Computed values

compound & space group & system & functional & remark & result \\
\hline
In3N2As & P3m1 & Sn substituting for As (site 2 of 2), 1 in 6 & PBEsol & doubtful & net spin moment of the cell 0.485 μB; largest spin moment on one atom 0.081 μB \\
AgScNa2Cl6 & #146 & neutral Na vacancy defect (v_Na) (site 2 of 2), cell size N_atoms = 30 & r2SCAN & - & net spin moment of the cell 1 μB; largest spin moment on one atom 0.253 μB \\
Fe2Cd25S27 & #107 & intermediate pair configuration & r2SCAN & doubtful: the moment doesn't fit the electron count, so bands are partly filled on this k-mesh & net spin moment of the cell 8.248 μB; largest spin moment on one atom 3.568 μB \\
AlIn5N5As & #156 & Al-site Ge (Ge_Al), 1 out of 4 & PBEsol+D3(BJ) & doubtful: the moment doesn't fit the electron count, so bands are partly filled on this k-mesh & net spin moment of the cell 0.556 μB; largest spin moment on one atom 0.126 μB \\
Al4PAsSb2 & #156 & neutral P vacancy defect (v_P), cell size N_atoms = 32 & r2SCAN & doubtful: the moment doesn't fit the electron count, so bands are partly filled on this k-mesh & net spin moment of the cell 0.778 μB; largest spin moment on one atom 0.081 μB \\
Cd5MgS2Te4 & #156 & Te-site P (P_Te) (site 3 of 4), 1 out of 12 & BEEF-vdW & doubtful & net spin moment of the cell 0.273 μB; largest spin moment on one atom 0.032 μB \\
InCu2O4 & #88 & neutral Cu vacancy defect (v_Cu), cell size N_atoms = 28 & HSE06 & - & net spin moment of the cell 1 μB; largest spin moment on one atom 0.678 μB \\
InGaBP3 & Cm & neutral H interstitial, 36-atom cell & Hartree-Fock & - & net spin moment of the cell 1 μB; largest spin moment on one atom 0.437 μB \\
cesium manganese chloride & #221 & Mn-site Sr (Sr_Mn), 1 out of 8 & r²SCAN+rVV10 & - & net spin moment of the cell 5 μB; largest spin moment on one atom 4.533 μB \\
CeIrGe3 & I4mm & Al substituting for Ge (4-fold site), 1 in 15 & PBEsol & doubtful & net spin moment of the cell 2.441 μB \\
Al6In2P5As3 & #156 & neutral P vacancy defect (v_P) (site 1 of 5), cell size N_atoms = 48 & PBEsol & doubtful & net spin moment of the cell 0.250 μB; largest spin moment on one atom 0.023 μB \\
BaSnF6 & Fm-3m & neutral Cu interstitial, 32-atom cell & AM05 & - & net spin moment of the cell 1 μB; largest spin moment on one atom 0.547 μB \\
Mo3Mg2O8 & #186 & Mg-site Fe (Fe_Mg) (4-fold site), 1 out of 4 & HSE06 & - & net spin moment of the cell 4 μB \\
ilmenite-type magnesium metasilicate & - & Mg-site Y (Y_Mg), 1 out of 8 & r²SCAN+D3(BJ)-ATM & doubtful: the run may have ended in a false, metastable or unconverged electronic or spin state & net spin moment of the cell 0.926 μB; largest spin moment on one atom 0.329 μB \\
2H-YCuO2 & P63/mmc & As substituting for O, 1 in 16 & r²SCAN+rVV10 & - & net spin moment of the cell 1 μB; largest spin moment on one atom 0.220 μB \\
CsSnFBr2 & P-1 & neutral Br vacancy (site 1 of 2), 30-atom cell & PBEsol & doubtful: it relaxed to a cell whose proportions differ from the given one's by over 8% & net spin moment of the cell 1 μB; largest spin moment on one atom 0.054 μB \\